Compound  Symmetry  Case  Functional  Result
Ca3In2Ga  P-3m1  -  r2SCAN meta-GGA  bulk elastic modulus 39 GPa
tetragonal Nb2CrIr9  P4/mmm  -  r2SCAN meta-GGA  average Bader charge of Nb 1.67 e; average Bader charge of Cr 1.16 e; average Bader charge of Ir -0.50 e
tetragonal Mg12AuIn3  P4/mmm  -  r2SCAN meta-GGA  imaginary part of the dielectric constant due to interband transitions at 0.5 eV 146; imaginary part of the dielectric constant due to interband transitions at 0.75 eV 61; imaginary part of the dielectric constant due to interband transitions at 1 eV 43; imaginary part of the dielectric constant due to interband transitions at 1.25 eV 53; imaginary part of the dielectric constant due to interband transitions at 1.5 eV 36; imaginary part of the dielectric constant due to interband transitions at 2 eV 13
monoclinic BiCo2BP2O10  P2_1/m  -  HSE06 hybrid DFT  calculated Eg 4.9 eV
BaY6Si3B6O24F2  P3m1  -  r2SCAN meta-GGA  elastic stiffness C11 301 GPa; elastic stiffness C12 107 GPa; elastic stiffness C13 84.3 GPa; elastic stiffness C33 215 GPa; elastic stiffness C44 51.0 GPa; elastic stiffness C14 -7.3 GPa
BaMg2NiZn  P4/mmm  -  r2SCAN meta-GGA  5p orbital population per Ba atom (occupied states) 6.0; centroid of the occupied Ba 5p PDOS (EF = 0) -14.02 eV; 3d orbital population per Ni atom (occupied states) 9.2; centroid of the occupied Ni 3d PDOS (EF = 0) -1.70 eV; 3d orbital population per Zn atom (occupied states) 10; centroid of the occupied Zn 3d PDOS (EF = 0) -6.87 eV
orthorhombic Ba2Ag3Al5  Ibam  -  r2SCAN meta-GGA  atomic volume 24 A^3/atom
GaC4N2H4Cl3  C2/c  -  r2SCAN+rVV10  electric field gradient (EFG) Vzz at gallium nuclei 4.06 ×10²¹ V/m²; asymmetry parameter of the electric field gradient at Ga 0.34; Ga quadrupolar coupling constant CQ (absolute value) 16.8 MHz; max. NQR freq. (Ga) 8.56 MHz; electric field gradient (EFG) Vzz at nitrogen nuclei -6.91 ×10²¹ V/m²; asymmetry parameter of the electric field gradient at N 0.44
tetragonal YCoIrB2  I-4m2  -  r2SCAN meta-GGA  DOS at the Fermi level (SOC included) 0.30 per eV per atom; atomisation energy per atom including spin-orbit effects 6.15 eV atom⁻¹
Y2AlGe3  Pnma  -  r2SCAN meta-GGA  4d orbital population per Y atom (occupied states) 2.1; centroid of the occupied Y 4d PDOS (EF = 0) -2.78 eV; 3p orbital population per Al atom (occupied states) 2.0; centroid of the occupied Al 3p PDOS (EF = 0) -4.80 eV; 4s orbital population per Ge atom (occupied states) 1.3; centroid of the occupied Ge 4s PDOS (EF = 0) -8.94 eV
rhombohedral Zr3Fe7B2  R-3m  -  r2SCAN meta-GGA  elastic shear modulus 86.2 GPa; Young's modulus 218 GPa; Poisson's ratio (μ) 0.27; crystallographic density Dx 7.35 g/cm^3; bulk modulus B 155 GPa; universal elastic anisotropy index 0.08
Mg2Pt5Ga  Pbam  -  r2SCAN meta-GGA  imaginary part of the dielectric constant due to interband transitions at 3 eV 12; imaginary part of the dielectric constant due to interband transitions at 5 eV 6.7
orthorhombic Ba2CeInSe5  Cmc2_1  -  r2SCAN+rVV10  distance to the convex hull 0.0 meV per atom; cohesive energy (E_coh) 4.70 eV atom⁻¹; crystallographic density Dx 5.57 g/cm^3
monoclinic C2H9AgN2O2  P2_1/c  -  r2SCAN+rVV10  distance to the convex hull 71 meV per atom; cohesive energy (E_coh) 3.93 eV atom⁻¹; crystallographic density Dx 2.43 g/cm^3
orthorhombic La3Pt2Zn2Si4  Immm  -  r2SCAN meta-GGA  5d orbital population per La atom (occupied states) 2.2; centroid of the occupied La 5d PDOS (EF = 0) -2.76 eV; 4f orbital population per La atom (occupied states) 0.2; centroid of the occupied La 4f PDOS (EF = 0) -1.87 eV; 5d orbital population per Pt atom (occupied states) 8.9; centroid of the occupied Pt 5d PDOS (EF = 0) -3.74 eV
monoclinic Pb2PaBr8  C2/m  -  HSE06 hybrid DFT  calculated Eg 3.0 eV
monoclinic NaCa2ScBr8  P2/m  -  HSE06 hybrid DFT  calculated Eg 4.4 eV
orthorhombic TlAgS  Pnma  -  r2SCAN+SOC  valence-band spin splitting Δv 0.00 meV; spin-splitting coefficient αVB 0.00 eV Å; conduction-band spin splitting 0.00 meV; spin-splitting parameter α of the conduction band 0.00 eV Å
Fe3Pd6Au  P21/m  -  r2SCAN meta-GGA  DOS at the Fermi level (SOC included) 0.51 per eV per atom
monoclinic RbKGeSeS2  C2/m  -  r2SCAN+rVV10  4p orbital population per Ge atom (occupied states) 2.2; 4p orbital population per Se atom (occupied states) 4.8; mean energy of the filled selenium 4p states measured from the valence band edge -1.01 eV; 3p orbital population per S atom (occupied states) 4.8; mean energy of the filled sulfur 3p states measured from the valence band edge -1.89 eV
garnet-type Ca3Ga2Ge3O12  -  -  r2SCAN meta-GGA  Ga quadrupolar coupling constant CQ (absolute value) 5.93 MHz; max. NQR freq. (Ga) 2.97 MHz; electric field gradient (EFG) Vzz at germanium nuclei -3.76 ×10²¹ V/m²; asymmetry parameter of the electric field gradient at Ge 0.00; Ge quadrupolar coupling constant CQ (absolute value) 17.8 MHz; max. NQR freq. (Ge) 2.97 MHz
orthorhombic CaIrZn4  Pmma  recoil-free γ-ray resonance absorption by iridium-193  r2SCAN meta-GGA  iridium isomer shift referenced to metallic iridium 0.55 mm/s
monoclinic C4H7N9  P2_1/c  -  HSE06 hybrid DFT  calculated smallest direct gap 4.65 eV; bandgap calculated with spin–orbit coupling (SOC) 4.65 eV
orthorhombic Ba3Y2MoO9  Immm  -  r2SCAN meta-GGA  splitting of the top two valence bands 0.34 eV